We ran PET-OMAD-S (machine-learned potential) on Tl2ZnGeSe4 (I-42m) and found that its lowest zone-centre optic mode frequency (negative when imaginary) is 21.41 cm-1.